Computed values

formula  space group  case  lab value  method  remark  result
Ag7Pd2  P-62m  In incorporated on the Ag sublattice (InAg) (13-fold site), 1/21 substitution  -  r2SCAN+rVV10  doubtful: it includes the strain energy of another functional's geometry  substitution energy -0.76 eV
Ti3Mo2  R-3m  (0001) surface, 4.6 Å film  -  r2SCAN meta-GGA  -  surface energy 2.32 J/m²
Bi2Mg  C2/m  neutral Bi-on-Mg antisite defect (BiMg), 36-atom host supercell, Bi-rich regime  -  r2SCAN+SOC  doubtful: it includes the strain energy of another functional's geometry  defect formation energy 0.91 eV
Al2MgSe4  I-4  neutral Se-site vacancy (VSe), 56-atom simulation cell  -  r2SCAN meta-GGA  -  mean outward shift of the defect site's first shell of neighbours -0.157 Å; largest shift of a host atom 0.550 Å
YHBrI  -  nanosheet  -  HSE06 hybrid DFT  -  lattice constant a 3.917 Å; height between the outermost atoms 3.998 Å
MoTiCN  P-3m1  neutral Ti-site vacancy (VTi) (next to 6 N), supercell size: 32 atoms, reference: pure elements  -  HSE06 hybrid DFT  doubtful: it includes the strain energy of another functional's geometry  defect formation energy 2.61 eV
CrRb2Cl4  I4/mmm  -  ordered moment 3.8 μB (K2NiF4 type, for Cr, 4.3 K, neutron scattering)  DFT (PBEsol)  -  density of states within about 0.2 eV of the Fermi level 0.126 states/eV per atom; spin polarisation near the Fermi level 100 %; largest spin moment on one atom 3.530 μB
layered LiMoO2  R-3m  (10-10) surface, 4.8 Å film  -  r2SCAN meta-GGA  -  density of states within about 0.2 eV of the Fermi level 0.235 states/eV per atom
CdZn2S3  P63mc  Au substituting for Zn (site 2 of 2), 1 in 16  -  r2SCAN meta-GGA  doubtful: the moment doesn't fit the electron count, so bands are partly filled on this k-mesh  net spin moment of the cell 0.778 μB; largest spin moment on one atom 0.203 μB
Hf5Ge3  P63/mcm  Mg substituting for Hf (15-fold site), 1 in 20  -  r2SCAN meta-GGA  -  substitution energy 1.09 eV
GaAl2Ni6Y6  Immm  -  -  BEEF-vdW  -  density of states within about 0.4 eV of the Fermi level 0.795 states/eV per atom
β-AuTi3  -  Sc incorporated on the Au sublattice (ScAu), 1/8 substitution  -  r2SCAN meta-GGA  -  lattice constant a 5.116 Å; mean distance from the doped site to its 12 nearest neighbours 2.932 Å; change in volume per atom 1.700 %